{"formula": "Ca2AgAl7", "sg": "P4mm, no. 99", "xc": "PET-OMAD-S (machine-learned potential)", "elastic stiffness constant C44 [GPa]": 33.48, "Poisson's ratio νH in the Hill approximation": 0.281, "longitudinal sound velocity vl (polycrystalline) [km/s]": 5.752, "polycrystalline transverse sound velocity [km/s]": 3.173, "Debye temperature from elastic constants [K]": 385.6}
{"formula": "MgSnSeO6", "sg": "P312, no. 149", "xc": "SevenNet-l3i5 (machine-learned potential)", "elastic stiffness constant C44 [GPa]": 33.93, "Poisson's ratio νH in the Hill approximation": 0.305, "longitudinal sound velocity vl (polycrystalline) [km/s]": 5.918, "polycrystalline transverse sound velocity [km/s]": 3.135, "Debye temperature from elastic constants [K]": 460.7}
{"formula": "TiTaZn4", "sg": "P4/mmm, no. 123", "xc": "MACE-MPA-0 (machine-learned potential)", "elastic stiffness constant C44 [GPa]": 98.38, "Poisson's ratio νH in the Hill approximation": 0.289, "longitudinal sound velocity vl (polycrystalline) [km/s]": 4.796, "polycrystalline transverse sound velocity [km/s]": 2.613, "Debye temperature from elastic constants [K]": 352.0}
{"formula": "Ba2Ca2As2O", "sg": "I4/mmm, no. 139", "xc": "PET-OMAD-S (machine-learned potential)", "elastic stiffness constant C44 [GPa]": 19.69, "Poisson's ratio νH in the Hill approximation": 0.239, "longitudinal sound velocity vl (polycrystalline) [km/s]": 4.240, "polycrystalline transverse sound velocity [km/s]": 2.482, "Debye temperature from elastic constants [K]": 276.1}
{"formula": "ScRhPt2", "sg": "P4/mmm, no. 123", "xc": "PET-OMat-S (machine-learned potential)", "elastic stiffness constant C44 [GPa]": 125.0, "Poisson's ratio νH in the Hill approximation": 0.290, "longitudinal sound velocity vl (polycrystalline) [km/s]": 4.751, "polycrystalline transverse sound velocity [km/s]": 2.585, "Debye temperature from elastic constants [K]": 342.7}
{"formula": "HfFeCoGa", "sg": "F-43m", "xc": "PBEsol", "elastic stiffness constant C44 [GPa]": 113.7, "Poisson's ratio νH in the Hill approximation": 0.271, "longitudinal sound velocity vl (polycrystalline) [km/s]": 5.468, "polycrystalline transverse sound velocity [km/s]": 3.066, "Debye temperature from elastic constants [K]": 432.3}
{"formula": "MgCd2STe2", "sg": "I-4m2, no. 119", "xc": "PET-OMAD-S (machine-learned potential)", "elastic stiffness constant C44 [GPa]": 16.03, "Poisson's ratio νH in the Hill approximation": 0.368, "longitudinal sound velocity vl (polycrystalline) [km/s]": 3.511, "polycrystalline transverse sound velocity [km/s]": 1.605, "Debye temperature from elastic constants [K]": 172.4}
{"formula": "Ti3VAl2C2", "sg": "P3m1, no. 156", "xc": "PET-OMat-S (machine-learned potential)", "elastic stiffness constant C44 [GPa]": 110.2, "Poisson's ratio νH in the Hill approximation": 0.190, "longitudinal sound velocity vl (polycrystalline) [km/s]": 8.239, "polycrystalline transverse sound velocity [km/s]": 5.100, "Debye temperature from elastic constants [K]": 703.5}
{"formula": "CaGaAlS4", "sg": "P4/nbm, no. 125", "xc": "PET-MAD-S 1.6 (machine-learned potential)", "elastic stiffness constant C44 [GPa]": 23.17, "Poisson's ratio νH in the Hill approximation": 0.258, "longitudinal sound velocity vl (polycrystalline) [km/s]": 5.105, "polycrystalline transverse sound velocity [km/s]": 2.915, "Debye temperature from elastic constants [K]": 343.1}
{"formula": "ZrTiPt", "sg": "P4/nmm, no. 129", "xc": "PET-OMat-S (machine-learned potential)", "elastic stiffness constant C44 [GPa]": 70.34, "Poisson's ratio νH in the Hill approximation": 0.351, "longitudinal sound velocity vl (polycrystalline) [km/s]": 4.478, "polycrystalline transverse sound velocity [km/s]": 2.147, "Debye temperature from elastic constants [K]": 273.7}
{"formula": "K2MgSnS4", "sg": "I-42m, no. 121", "xc": "MACE-MPA-0 (machine-learned potential)", "elastic stiffness constant C44 [GPa]": 9.13, "Poisson's ratio νH in the Hill approximation": 0.268, "longitudinal sound velocity vl (polycrystalline) [km/s]": 4.011, "polycrystalline transverse sound velocity [km/s]": 2.258, "Debye temperature from elastic constants [K]": 251.6}
{"formula": "MoTaO4", "sg": "P-42_1m, no. 113", "xc": "PBEsol", "elastic stiffness constant C44 [GPa]": 112.5, "Poisson's ratio νH in the Hill approximation": 0.316, "longitudinal sound velocity vl (polycrystalline) [km/s]": 7.137, "polycrystalline transverse sound velocity [km/s]": 3.706, "Debye temperature from elastic constants [K]": 550.6}
{"formula": "ZnBi2SnO6", "sg": "R3, no. 146", "xc": "SevenNet-0 (machine-learned potential)", "elastic stiffness constant C44 [GPa]": 27.47, "Poisson's ratio νH in the Hill approximation": 0.355, "longitudinal sound velocity vl (polycrystalline) [km/s]": 3.803, "polycrystalline transverse sound velocity [km/s]": 1.805, "Debye temperature from elastic constants [K]": 250.9}
{"formula": "InAl4BSb6", "sg": "P3m1", "xc": "PBEsol", "elastic stiffness constant C44 [GPa]": 25.42, "Poisson's ratio νH in the Hill approximation": 0.283, "empirically estimated Vickers hardness [GPa]": 4.190, "longitudinal sound velocity vl (polycrystalline) [km/s]": 4.401, "polycrystalline transverse sound velocity [km/s]": 2.420, "Debye temperature from elastic constants [K]": 264.0}
{"formula": "ordered Hg0.5Zn0.5SnP2", "sg": "I-4, no. 82", "xc": "PET-OMAD-S (machine-learned potential)", "elastic stiffness constant C44 [GPa]": 43.83, "Poisson's ratio νH in the Hill approximation": 0.292, "longitudinal sound velocity vl (polycrystalline) [km/s]": 4.489, "polycrystalline transverse sound velocity [km/s]": 2.431, "Debye temperature from elastic constants [K]": 281.7}
{"formula": "SrB2C2", "sg": "I4/mcm, no. 140", "xc": "SG4", "elastic stiffness constant C44 [GPa]": 62.19, "frequency of the highest optical mode at Γ in the computed cell [1/cm]": 1267, "Poisson's ratio νH in the Hill approximation": 0.210, "longitudinal sound velocity vl (polycrystalline) [km/s]": 8.324, "polycrystalline transverse sound velocity [km/s]": 5.042, "Debye temperature from elastic constants [K]": 733.0}
{"formula": "InAl2PAs2", "sg": "P3m1, no. 156", "xc": "PET-OMAD-S (machine-learned potential)", "elastic stiffness constant C44 [GPa]": 27.28, "Poisson's ratio νH in the Hill approximation": 0.295, "empirically estimated Vickers hardness [GPa]": 4.763, "longitudinal sound velocity vl (polycrystalline) [km/s]": 5.149, "polycrystalline transverse sound velocity [km/s]": 2.779, "Debye temperature from elastic constants [K]": 321.6}
{"formula": "La5YO9", "sg": "P3m1, no. 156", "xc": "PET-OMAD-S+D3(BJ) (machine-learned potential)", "remark": "doubtful: it relaxed to a cell whose proportions differ from the given one's by over 8%", "elastic stiffness constant C44 [GPa]": 87.39, "Poisson's ratio νH in the Hill approximation": 0.274, "longitudinal sound velocity vl (polycrystalline) [km/s]": 6.453, "polycrystalline transverse sound velocity [km/s]": 3.600, "Debye temperature from elastic constants [K]": 482.4}
{"formula": "Na4BaBi2", "sg": "R-3m, no. 166", "xc": "vdW-DF-cx", "elastic stiffness constant C44 [GPa]": 11.68, "Poisson's ratio νH in the Hill approximation": 0.227, "longitudinal sound velocity vl (polycrystalline) [km/s]": 2.920, "polycrystalline transverse sound velocity [km/s]": 1.734, "Debye temperature from elastic constants [K]": 178.1}
{"formula": "Ag4Br3I", "sg": "I-42m", "xc": "PET-OMat-S (machine-learned potential)", "elastic stiffness constant C44 [GPa]": 8.13, "Poisson's ratio νH in the Hill approximation": 0.412, "longitudinal sound velocity vl (polycrystalline) [km/s]": 2.599, "polycrystalline transverse sound velocity [km/s]": 1.003, "Debye temperature from elastic constants [K]": 106.0}
{"formula": "ordered PrCuGe0.5Sn0.5", "sg": "P-6m2, no. 187", "xc": "SevenNet-l3i5 (machine-learned potential)", "elastic stiffness constant C44 [GPa]": 31.81, "Poisson's ratio νH in the Hill approximation": 0.316, "longitudinal sound velocity vl (polycrystalline) [km/s]": 3.806, "polycrystalline transverse sound velocity [km/s]": 1.972, "Debye temperature from elastic constants [K]": 231.8}
{"formula": "B2Al5As4Sb3", "sg": "R3m, no. 160", "xc": "N12", "elastic stiffness constant C44 [GPa]": 38.55, "Poisson's ratio νH in the Hill approximation": 0.266, "empirically estimated Vickers hardness [GPa]": 6.015, "longitudinal sound velocity vl (polycrystalline) [km/s]": 5.316, "polycrystalline transverse sound velocity [km/s]": 3.003, "Debye temperature from elastic constants [K]": 354.6}
{"formula": "La2Cu", "sg": "P-3m1, no. 164", "xc": "PET-OMat-S (machine-learned potential)", "elastic stiffness constant C44 [GPa]": 15.66, "Poisson's ratio νH in the Hill approximation": 0.389, "longitudinal sound velocity vl (polycrystalline) [km/s]": 2.617, "polycrystalline transverse sound velocity [km/s]": 1.115, "Debye temperature from elastic constants [K]": 120.2}
{"formula": "Hf4ZnC2S", "sg": "P-6m2, no. 187", "xc": "MACE-MPA-0 (machine-learned potential)", "elastic stiffness constant C44 [GPa]": 84.66, "Poisson's ratio νH in the Hill approximation": 0.229, "longitudinal sound velocity vl (polycrystalline) [km/s]": 4.720, "polycrystalline transverse sound velocity [km/s]": 2.798, "Debye temperature from elastic constants [K]": 367.8}